{"formula": "Mo15Co", "sg": "Pm-3m", "xc": "EAM (force field)", "bulk modulus K [GPa]": 244}
{"formula": "Ta2Nb2VN5", "sg": "P-6m2", "xc": "PET-OMAD-S (machine-learned potential)", "bulk modulus K [GPa]": 310}
{"formula": "CrAg3", "sg": "I4/mmm", "xc": "PET-OMat-S (machine-learned potential)", "bulk modulus K [GPa]": 77}
{"formula": "Au2CuIn", "sg": "Pmmn", "xc": "PET-OMAD-S (machine-learned potential)", "bulk modulus K [GPa]": 108}
{"formula": "CrV3C2N2", "sg": "P-6m2", "xc": "MACE-MPA-0 (machine-learned potential)", "bulk modulus K [GPa]": 283}
{"formula": "Ga2Al4N5As", "sg": "Cm", "xc": "PET-MAD-S 1.6 (machine-learned potential)", "bulk modulus K [GPa]": 167}
{"formula": "Pb2BiSbTe5", "sg": "P1", "xc": "PET-MAD-S 1.6 (machine-learned potential)", "bulk modulus K [GPa]": 21}
{"formula": "LuAsO3", "sg": "R3m", "xc": "PBEsol", "bulk modulus K [GPa]": 79}